First-principles data

According to HSE06, RhRuNbSc(110) surface [F4̄3m] (6.7 Å thick) has an electron work function of 4.29 eV.
According to SCAN, ullmannite-type IrSbSe(001) surface (12.4 Å thick) has a CBM depth below vacuum of 4.64 eV.
According to MACE-MPA-0 (machine-learned potential), neutral antisite Ir on the Sc sublattice in Ir₄ScY₃ [P4/mmm] (vs. pure elements, 32 atoms/cell) has a defect formation energy of 3.48 eV.
At the PBEsol level, the (110) surface of TiMnFeAl [F-43m] (6.2 Å film) (remark: doubtful) shows an electron work function of 4.72 eV.
At the HSE06 level, Np [P4/nmm] (remark: doubtful) shows an average band velocity magnitude at EF of 3.496 10⁵ m/s.
At the r2SCAN+D3(BJ)-ATM level, an As substitutional on O (site 1 of 3) in Ta₂O₅ [Pmmn] (5% As doping) shows a net spin magnetisation per cell of 1 μB and a highest spin magnetic moment among all atomic sites of 0.451 μB.
At the MACE-MPA-0 (machine-learned potential) level, Ga₅Mn₂Ti(100) surface [I4/mmm] (9.5 Å thick) shows a surface energy γ of 1.26 J m-2.
According to optB88-vdW, BiAu₂Sr₂ [P4/mbm] (remark: doubtful: it includes the strain energy of another functional's geometry) has a ΔHf of -0.84 eV per atom.
At the r2SCAN+SOC level, Cu₂ScY(110) surface [P4/mmm] (9.4 Å thick) (remark: doubtful: it includes the strain energy of another functional's geometry) shows a surface energy γ of 1.22 J m-2.
According to r2SCAN+rVV10, In₅Ag [P4/mmm] has an electronic density of states near the Fermi level (within about 0.2 eV) of 0.372 states/eV per atom.
At the MACE-MPA-0 (machine-learned potential) level, SnZr₂Pb₃O₉ [Cm] shows a Debye temperature from elastic constants of 335.1 K.
According to PBEsol, the (110) surface of Zr4Zn3Al [P4/mmm] (8.6 Å film) has a surface energy γ of 1.75 J m-2.
At the PBEsol level, a Ti substitutional on Ta in IrTa [I4₁/amd] (on 1 of 18 sublattice sites) shows a ΔE_sub of -0.55 eV.
According to PBEsol+DMFT, RhIr₂Cr [I4/mmm] has a maximum PM-phase persistent d-shell moment of 0.944 μB, a largest instantaneous d-shell moment m_inst of 2.235 μB and a QP mass enhancement of 1.546.
At the LDA level, a Cl substitutional on O (next to 1 Cr and 2 Sc) in CrIrSc₂O₈ [Cmmm] (12.5% Cl doping) shows an electronic density of states near the Fermi level (within about 0.4 eV) of 0.488 states/eV per atom, a degree of spin polarisation around EF of 13.92 %, a net spin magnetisation per cell of 0.846 μB and a highest spin magnetic moment among all atomic sites of 1.801 μB.
According to HSE06+D3(BJ), a Cd substitutional on Al in AlSBr [C2/m] (on 1 of 12 sublattice sites) has a calculated widest gap in the density of states around EF of 3.280 eV, a calculated HOMO-LUMO gap of 1.021 eV, a net spin magnetisation per cell of 1 μB and a highest spin magnetic moment among all atomic sites of 0.465 μB.
According to r2SCAN, SnAg(100) surface [I4/m] (5.3 Å thick) has an average nearest-neighbor distance of 2.897 Å, a slab thickness d between the centres of the outermost atoms of 3.315 Å and a shortest interatomic distance d_min of 2.874 Å.
According to r2SCAN, AlCu₂BS₄ [C2] has a strong-absorption onset (α = 10 μm⁻¹) of 3.207 eV, an optical reflectivity at a wavelength of 589 nm of 23.10 %, a refractive index n (λ = 589 nm) of 2.851, an imaginary refractive index (589 nm) of 0.000, a refractive index n (λ = 193 nm) of 2.664 and an imaginary refractive index (193 nm) of 1.101.
At the PBEsol level, a neutral interstitial Ar atom in PdSr₂Ba₂ [P4/mmm] (vs. pure elements, 30 atoms/cell) shows a defect formation energy of 1.25 eV.
At the WC level, Li₂SiTeSe₂ [Cmc2₁] shows a hole effective mass (harmonic mean over directions) of 0.485 m0.
According to HISS, the (110) surface of CsKAgSb [Ama2] (5.1 Å film) (remark: doubtful: it includes the strain energy of another functional's geometry) has a surface energy γ of 0.32 J m-2.
At the PET-OMat-S+D3(BJ) (machine-learned potential) level, a Ga substitutional on Pb in rhombohedral PbCs₄Br₆ (on 1 of 4 sublattice sites) shows a ΔE_sub of 1.31 eV.
According to r2SCAN+SOC, the neutral N vacancy (next to 3 Nb and 3 Zr) in Nb₂TiZrN₄ [P3m1] (supercell of 32 atoms) has an electronic density of states near the Fermi level (within about 0.4 eV) of 0.349 states/eV per atom.
At the LDA level, a neutral native S interstitial in SnVS₃Te [P3m1] (supercell of 24 atoms) shows an electronic density of states near the Fermi level (within about 0.4 eV) of 0.483 states/eV per atom, a degree of spin polarisation around EF of 55.53 %, a net spin magnetisation per cell of 6.211 μB and a highest spin magnetic moment among all atomic sites of 1.579 μB.